Cd3Zn4S4Se3 in R3m by LC-ωPBE -> calculated maximum gap around the Fermi energy 6.755 eV, calculated energy gap between occupied and unoccupied states 6.755 eV
As2Be2GeP2Si in P1 by r²SCAN -> enthalpy of formation -0.33 eV per atom
CuNi3Ru2W2 in Fmmm by r²SCAN -> calculated band gap 0.00 eV
CaCl3K in Cmcm, neutral Ca vacancy, 30-atom simulation cell by r²SCAN -> net magnetic moment of the simulation cell (spin only) 2 μB
PtRh2Ru in I-4m2, (100) face, d_slab = 9.5 Å by HSE06 -> workfunction 5.26 eV
NbNiSn in F-43m, neutral interstitial Nb, pure-element reservoirs, 24-atom supercell by PET-OMat-S (machine-learned potential) -> energy of formation 2.00 eV
BaBiIn3 in I4mm, (100) face, d_slab = 9.8 Å by HISS (remark: doubtful: the cells may differ in a second way, such as a distortion that only some of them made, so their differences needn't come from the stated change) -> workfunction 3.76 eV
CuH2K in C2/m, (110) face, d_slab = 4.2 Å by PBEsol+D3(BJ) (remark: doubtful: it includes the strain energy of another functional's geometry) -> γ_surf 0.64 J m-2
ZrNbMn4 in F-43m by N12 -> electronic density of states near the Fermi level (within about 0.4 eV) 1.361 states/eV per atom, spin polarisation near the Fermi level 12.83 %, largest local magnetic moment (spin contribution) 0.842 μB
Ba2F6Mg in P-3m1, (10-10) face, d_slab = 9.9 Å by optB88-vdW -> VBM depth below vacuum 6.02 eV
Mg2Cd4S3Se3 in P3m1, Br substituting for Se (next to 4 Cd), 1 in 12 by r²SCAN -> lattice constant a 4.217 Å, lattice parameter c 20.67 Å, avg. dopant–NN distance (4 neighbors) 2.864 Å, ΔV_atom/V_atom 1.210 %
CuNi4Ti in F-43m, Ag atom occupying a Cu lattice site, substitution level 1/4 by MN12-L -> electronic density of states near the Fermi level (within about 0.4 eV) 0.635 states/eV per atom